Computed values

compound	symmetry	case	functional	remark	result
a-InGaZnO (In:Ga:Zn = 2:1:3)	-	O atom (bonded to 1 In, 1 Ga and 2 Zn; 3.01 Å from the defect) at interstitial H (charge +1; as a hydroxyl; nearest metals In at 2.4 Å, Zn at 2.4 Å, Zn at 2.5 Å, Zn at 2.6 Å and Zn at 2.7 Å)	LAK on r2SCAN geometries	such values missed their lab check; a learned potential made the glass	oxygen-17 quadrupolar coupling C_Q 2.19 MHz
transfer of H from adsorbed Rh(Me-amd)(CO)2 to the surface, giving Rh(CH3NC(CH3)NCH2)(CO)2* and H*, on Rh(111) carrying 6.4 CH3 per nm²	-	1.57 nm² cell, Me-amd: N,N'-dimethylacetamidinate	harmonic transition-state theory on rev-vdW-DF2	this method missed its lab check on clean surfaces' barriers; any barrier to entering the layer is left out; may be too fast, as any rise to the separated fragments isn't counted	log10 of the unblocked reaction probability per gas-surface encounter at 300 °C (no blocking by the layer) 0.0
HfO2(-111) (monoclinic, clean surface)	-	band of the Si-O stretch of O bonded to two Hf and Si (mixed with the symmetric N-C stretch of CH3 bonded to N; one mode per cell) at the reacting site after the step SiMe2(NMe2)2 → SiMe2(NMe2)* + NMe2*, 1.3 nm² surface cell	r2SCAN+rVV10	the product may have lower forms	avg. bond length (stretching bonds) 1.629 Å; interatomic force constant along the bond axis, from the Cartesian Hessian 25.1 eV/Å²; assigned motion's contribution to the vibrational band 37 %
bare wz-ZnO(10-10) surface	-	reaction SiH(NMe2)3 → SiH(NMe2)2* + NMe2* (dissociative adsorption), 1.34 nm² supercell	r2SCAN+rVV10	crowded by its periodic images; the saddle may be that of another motion	TS distance between the Si and O atoms that become bonded 1.64 Å; TS distance between the N and Zn atoms that become bonded 1.94 Å; d(Si–N) at the TS (bond cleaved) 2.98 Å; lower bound on the size of the imaginary frequency along the reaction coordinate at the TS 54 cm-1
reaction SiHCl3* → SiCl3* + H* on Si-terminated PtSi(011) (axes b < a < c) precovered with 5.1 F per nm²	-	supercell area of 1.58 nm²	harmonic transition-state theory on r2SCAN+rVV10//rev-vdW-DF2	the same calculation in rev-vdW-DF2 missed its lab check on clean surfaces' barriers; may be too fast, as any rise to the separated fragments isn't counted	log10 of the forward rate constant in s⁻¹ at 200 °C 3.6; log10 of the forward rate constant in s⁻¹ at 300 °C 5.0; log10 of the forward rate constant in s⁻¹ at 400 °C 6.0; log10 of the unblocked reaction probability per gas-surface encounter at 300 °C (no blocking by the layer) -7.7
a-In-Zn-O (cation ratio In:Zn = 1:1)	-	O atom (bonded to 2 In and 1 Zn; 3.98 Å from the defect) at an O vacancy with one H 2.2 Å away (charge -1; as H on metal; the missing O was bonded to 2 In and 1 Zn; the metals nearest to the vacant site are Zn at 1.7 Å, In at 1.7 Å, In at 1.9 Å, Zn at 3.1 Å and Zn at 3.5 Å)	HSE06 on r2SCAN geometries	such values missed their lab check; a learned potential made the glass; it may ionize in a larger cell; metals trap two of the electrons, and in HSE06 such forms are almost never as stable as charge +1	oxygen-17 quadrupolar coupling C_Q 5.31 MHz
bixbyite indium oxide	Ia-3, No. 206	O(i)-H(i) associate, spin state with total moment 1 μB for defect charge 0 and 0 μB for defect charge -1	r²SCAN	one charge is never the lowest (negative U); such values missed their lab check	ħω_eff, charge state q = 0, along the 0/-1 configuration coordinate 22 meV; reorganisation energy λ for q = -1, starting at the q = 0 equilibrium geometry 1.09 eV; S (q = -1, from the q = 0 geometry) 37; ħω_eff, charge state q = -1, along the 0/-1 configuration coordinate 26 meV
a-Ga-Zn-O (cation ratio Ga:Zn = 1:1)	-	Ga atom (bonded to 5 O; 3.92 Å from the defect) at an O vacancy (charge +2; the missing O was bonded to 1 Ga and 3 Zn; nearest metals Ga at 2.1 Å, Zn at 2.2 Å, Zn at 2.3 Å, Zn at 2.4 Å and Zn at 3.7 Å)	HSE06 on r2SCAN geometries	such values missed their lab check; a learned potential made the glass	⁷¹Ga NMR quadrupolar coupling parameter C_Q -21.0 MHz
Al2O3 on 4H-SiC(0001)	-	O atom (bonded to 4 Al at 1.84 to 2.20 Å; 4.3 Å from the defect's centre; 3.1 Å into the amorphous Al2O3 from the interface at the Si face (0001) of 4H-SiC) at an O vacancy (charge +2; 5.3 Å into the amorphous Al2O3 from the interface at the C face (000-1) of 4H-SiC) in a stack	PBEsol ΔSCF on HSE06 geometries	atoms' shifts narrowly missed their lab check; one small model of the interface; includes a wider rearrangement of the stack; not converged with the cell's size	EB − ⟨EB⟩ for O 1s (average taken inside the amorphous Al2O3 without the defect) 0.26 eV; initial-state (IS) core-level shift ΔEIS of O 1s, with the mean binding energy inside the defect-free amorphous Al2O3 taken as zero 0.60 eV
Al(CH3)3Cl(ads) → Al(CH3)2Cl(ads) + CH3(ads) on Ni(111)	-	-	harmonic transition-state theory on optB88-vdW//rev-vdW-DF2	the same calculation in rev-vdW-DF2 missed its lab check on barriers; a bond is so stretched that an adsorbate may be little more than its pieces; only an estimate, as no saddle converged	log10 of the forward rate constant in s⁻¹ at 200 °C 11.9; log10 of the forward rate constant in s⁻¹ at 300 °C 12.0; log10 of the forward rate constant in s⁻¹ at 400 °C 12.0
AlN (aluminum nitride)	-	N(i)-B(Al) associate, charge +2, spin 1/2, about Cs symmetry, nucleus: N with 2 N at 1.40 to 1.41 Å and 1 B at 1.45 Å, part of the defect and with the most spin	r2SCAN on HSE06 geometries	-	e²Qq/h (¹⁴N) 4.23 MHz; net unpaired spin inside the atomic Voronoi polyhedron 0.545 electrons
Nb2N	P-31m	Sn migration by the vacancy mechanism, on Nb's site, paired with a vacancy of Nb, rich limits set by the pure elements or spontaneous vacancies, ignoring other compounds	optB86b-vdW on r2SCAN geometries	the same calculation in r2SCAN missed its lab check; diffusion in real samples may be far faster	diffusion activation energy at the equilibrium vacancy concentration under Nb-rich conditions 5.90 eV; diffusion activation energy at the equilibrium vacancy concentration under N-rich conditions 4.32 eV
a-In-Zn-O (cation ratio In:Zn = 5:1)	-	In atom (bonded to 6 O; 3.86 Å from the defect) at an O vacancy holding two H (charge +2; as one H on metal and a hydroxyl; the missing O was bonded to 3 In; nearest metals In at 2.0 Å, In at 2.3 Å, In at 2.7 Å, Zn at 2.8 Å and In at 3.5 Å)	r²SCAN	not checked against measurements; a learned potential made the glass; without the cell's charged background, about 0.2 eV higher per unit of positive charge; with the core hole its sign may differ	In 1s BE shift (initial state only) vs. mean In BE of the defect-free film -0.11 eV; initial-state In 1s core-level binding energy shift relative to the same atom in the defect-free structure 0.27 eV
cubic yttrium oxide	Ia-3, No. 206	Ni(Y), Y sublattice position coordinated by 6 O atoms, mean separation 2.28 Å, total spin magnetization 1 μB (charge state -2), 0 μB (charge state -3), metastable state of the -3 defect	HISS	it has rearranged away from the named sites; a lower electronic state was found; one charge would lose its carrier to a band; one vibration describes it poorly; the host also self-traps holes; such values missed their lab check	photoluminescence linewidth at 0 K for recombination of a valence-band hole with the defect in charge state -3 0.46 eV
4H-silicon carbide	-	F(C)-C(Si) associate, 4H polytype, charge 0, spin 1/2, on the hexagonal site of Si and the quasi-cubic site of C, about Cs symmetry, nucleus: C with 3 C at 1.57 Å, part of the defect and with the most spin	HSE	-	¹³C hyperfine A-tensor eigenvalue closest to zero 45.3 MHz; middle principal component of the carbon-13 HFC tensor (ordered by magnitude) 45.4 MHz; ¹³C hyperfine tensor eigenvalue with the largest absolute value 237 MHz; core-polarization contribution to the ¹³C isotropic hyperfine coupling constant -77.3 MHz
Q³ α-cristobalite SiO2(101) surface (4.9 SiOH nm⁻²)	-	band of the C-C stretch of CH3 bonded to C (mixed with the N-C stretch of CH2 bonded to C and N; the lower in wavenumber of 2 such; one mode per cell) at the reacting site after the step O-H* + Hf(NEtMe)4 → O-Hf(NEtMe)3* + HNEtMe, 1.6 nm² surface cell	rev-vdW-DF2	such values missed their lab check in r2SCAN+rVV10; the product may have lower forms	harmonic normal-mode frequency 864 cm-1